DFT results

[DFT-PBEsol] Ag1 Sn1 in Amm2, No. 38: volume per atom = 22.4 Å3/atom
[DFT (LDA)] Al2 B3 N5 in R3m, No. 160, -0.75% biaxial strain in the (0001) plane: volume per atom = 7.4 Å3/atom
[WC] Pt4Zn3Al in I4/mmm: volume per atom = 14.1 Å3/atom
[DFT-PBEsol] Ba2 O3 Sr1 in Immm, No. 71, +1.5% uniaxial strain along [010]: volume per atom = 19.5 Å3/atom
[DFT (LDA)] Cu2 Ga1 In1 S4 in I-4, No. 82, -1.5% uniaxial strain along [110]: volume per atom = 18.9 Å3/atom
[Stillinger-Weber (force field)] Cd1 Hg1 S2 in P-4m2, No. 115, 1 + 1 superlattice: volume per atom = 25.0 Å3/atom
[DFT (LDA)] Bi1 Cd1 In1 Mg1 in Pmmm, No. 47: volume per atom = 24.1 Å3/atom
[DFT-PBEsol] Al2 As1 In3 Sb4 in R3m, No. 160, at 2 GPa: volume per atom = 29.9 Å3/atom
[DFT-HSE06] Bi1 Ga1 Ge2 Te5 in Cm, No. 8: volume per atom = 33.0 Å3/atom
[SevenNet-l3i5 (machine-learned potential)] 2H-AuAlO2: volume per atom = 11.5 Å3/atom
[DFT-PBEsol] Ni1 Rh1 Zr6 in Pm-3, No. 200: volume per atom = 19.0 Å3/atom
[DFT-PBEsol] Ge1 O6 S1 Sr1 in P312, No. 149: volume per atom = 11.7 Å3/atom
[r2SCAN+rVV10] scandium(III) selenide in Pnma, No. 62, +4.5% biaxial strain in the (001) plane: volume per atom = 22.0 Å3/atom
[DFT-PBEsol] Ag1 Cu1 S6 Sc2 Sn2 in Cm, No. 8: volume per atom = 20.4 Å3/atom
[DFT-HSE06] spinel zinc gallate, -1.5% uniaxial strain along [110]: volume per atom = 10.3 Å3/atom
[DFT-r2SCAN] CrRh4CuGa2 in P4/mmm: volume per atom = 13.3 Å3/atom
[WC] cadmium tin nitride in I-42d, No. 122: volume per atom = 15.8 Å3/atom
[DFT-PBEsol] Al1 In2 Sb3 in Cmc21, No. 36: volume per atom = 32.6 Å3/atom
[OFR2] ScIn2AlN4 in Cmmm, at 6 GPa: volume per atom = 11.0 Å3/atom
[DFT-HSE06] Ga2AlSb3 in P63mc: volume per atom = 29.1 Å3/atom
[optB86b-vdW] Rh3 Ta4 in P6/mmm, No. 191: volume per atom = 16.2 Å3/atom
[r2SCAN+SOC] C2 Ge1 Si5 in Pmm2, No. 25, +3.6% uniaxial strain along [100]: volume per atom = 15.2 Å3/atom
[DFT-r2SCAN] Mn5Si in R32 (remark: doubtful): volume per atom = 13.9 Å3/atom
[r2SCAN+D3(BJ)] Br1 Cl1 N1 in P-1, No. 2, +1.6% biaxial strain in the (100) plane: volume per atom = 27.8 Å3/atom
[DFT-r2SCAN] C2 P1 Sb1 Sc4 in P-6m2, No. 187: volume per atom = 16.9 Å3/atom
[DFT-r2SCAN] Pb3 Si4 in R-3m, No. 166: volume per atom = 28.3 Å3/atom
[DFT-r2SCAN] Cd4 S1 Se1 Te2 in Amm2, No. 38: volume per atom = 31.0 Å3/atom
[MACE-MPA-0 (machine-learned potential)] Al3 B1 N1 P3 in Cm, No. 8, at 4 GPa: volume per atom = 15.1 Å3/atom
[GAM] Al1 Ca1 Zn1 in C2/m, No. 12: volume per atom = 21.2 Å3/atom
[rev-vdW-DF2] Ba4 Sr1 Te5 in R-3m, No. 166, +3.6% uniaxial strain along [0001]: volume per atom = 42.6 Å3/atom
[EAM (force field)] Ag3 Al1 in P63/mmc, No. 194: volume per atom = 17.1 Å3/atom
[DFT-r2SCAN] Cu3 Ga2 La1 O6 in C2/m, No. 12: volume per atom = 12.9 Å3/atom